| crystal | space group | case | functional | remark | result | lab value |
|---|---|---|---|---|---|---|
| TiHI | P6₃/mmc, no. 194 | - | PBE | - | average volume per atom 25 Å^3/atom | - |
| alpha-LiAlO₂ | R3̄m, no. 166 | lattice fixed to that of LiNiO₂ | PBE | - | mean nearest-neighbor separation 2.003 Å; mean distance d_avg of the 6 nearest atoms from the Al site 1.955 Å | - |
| yuanjiangite (AuSn) | - | - | PBE | - | incompressibility 74 GPa | - |
| VNbO₄ | Cmmm, no. 65 | uniaxial [100] strain of -3% | HSE06 | - | net spin moment 0.3 Bohr magnetons per atom | - |
| Ti | Fm-3m | - | PBEsol | - | incompressibility 117 GPa | Ti (P63/mmc): bulk modulus 105 GPa (polycrystal, 298 K) |
| Ba₂TiVS₆ | P3̄m1, no. 164 | biaxially strained by -0.75% in the (112̄0) plane | LDA | - | strain perpendicular to the (112̄0) plane 0.550 % | - |
| ordered GeTe₀.₅Se₀.₅ | Pmc2₁, no. 26 | - | GLLB-SC | - | calculated band gap 1.1 eV | - |
| 1T-PtSe₂ | - | - | PBE+D3(BJ) | without LO-TO splitting | highest optical phonon frequency at Γ 217 1/cm | - |
| ordered Hf₀.₇₅Zr₀.₂₅O₂ | P4̄m2, no. 115 | biaxially strained by +1% in the (100) plane | r2SCAN | - | harmonic mean of the directional hole effective masses 1.260 m_0; strain energy Es 1.808 meV atom⁻¹; average in-plane stress (tensile positive) 2.858 GPa | - |
| InGaSSe | P6̄m2, no. 187 | +2% biaxial strain in (0001), no Poisson relaxation | HSE06@PBE | - | calculated smallest direct gap 0.951 eV | - |
| TaNbO5 | Pm | -2% uniaxial strain along [001] | PBEsol | - | average electron effective mass 0.69 m_0 | - |
| Zn₄SSe₂Te | Pmm2, no. 25 | - | HSE03 | - | calculated smallest direct gap 1.976 eV | - |
| Mo3ReS4Te4 | Pm | at 0.5 GPa | r²SCAN+D3(BJ) | - | density of electronic states g(E) within roughly 0.4 eV on either side of the Fermi level 0.306 states/eV per atom | - |
| V3ReS4Se4 | P3m1 | at 4 GPa | PBE+D3(BJ) | - | lattice constant a 3.158 Å; c 23.05 Å; density 6.532 g/cm^3; mean nearest-neighbor separation 2.390 Å; mean distance d_avg of the 6 nearest atoms from the V site 2.387 Å | - |
| TiSnSe₄ | - | nanosheet, biaxial in-plane strain ε = +4.8% | PBE | - | calculated band gap 0.0 eV | - |
| HfTi2Se6 | - | sheet, +2.4% uniaxial strain in its plane, at right angles to a shortest lattice vector | PBE | - | work function Φ 5.2 eV | - |